DFT results

compound & symmetry & system & theory & remark & result \\
\hline
HfO$_{2}$ on SiO$_{2}$/Si(110) & - & O atom (bonded to 3 Hf at 2.01 to 2.07 Å; 2.4 Å from the defect's centre; 1.2 Å into the amorphous HfO2 from the SiO2/HfO2 interface nearest the channel's lower face) at interstitial H (charge -1; 0.3 Å into the amorphous HfO2 from the SiO2/HfO2 interface nearest the channel's lower face) in a stack & r²SCAN ΔSCF on HSE06 geometries & atoms' shifts narrowly missed their lab check; one small model of the interface & O 1s binding energy shift with respect to the same atom without the defect -0.39 eV \\
MgO & Fm-3m & Ga on Mg's site next to interstitial H, charge 0, atom: O with 1 Ga at 1.93 Å and 5 Mg at 2.14 to 2.20 Å, 1.9 Å from the defect & PBEsol ΔSCF on r²SCAN geometries & such values missed their lab check & O 1s core-level shift relative to the perfect crystal 0.64 eV \\
cubic yttria & - & Si at the Y position paired with Zr at the Y position, charge -2, on the Y site with 6 O at 2.25 to 2.33 Å and the Y site with 6 O at 2.28 Å, atom: O with 1 Zr at 1.95 Å and 2 Y at 2.19 to 2.35 Å, 2.0 Å from the defect & HSE06 ΔSCF on r²SCAN geometries & such values missed their lab check & O 1s core-level shift relative to the perfect crystal -1.15 eV \\
orthorhombic Hf$_{0.5}$Zr$_{0.5}$O$_{2}$ sandwiched between two TiN(111) electrodes with 5.6 extra O/nm² & - & O atom (bonded to 1 Al at 1.78 Å, 1 Hf at 2.10 Å and 1 Zr at 2.22 Å; bonded to the added Al; 3.7 Å into the orthorhombic Hf0.5Zr0.5O2 from the electrode's outer plane that the polarization points away from) at Al on Zr's site (3.1 Å into the orthorhombic Hf0.5Zr0.5O2 from the electrode's outer plane that the polarization points away from) in a stack & PBEsol ΔSCF on r²SCAN geometries & atoms' shifts narrowly missed their lab check; one small model of the interface; the oxide has a head-to-head domain wall & O 1s binding energy shift with respect to the same atom without the defect -0.02 eV; initial-state O 1s binding energy shift relative to the same atom in the defect-free structure -0.32 eV; screening part of the defect-induced O 1s core-level shift (same atom, with vs. without the defect) 0.30 eV \\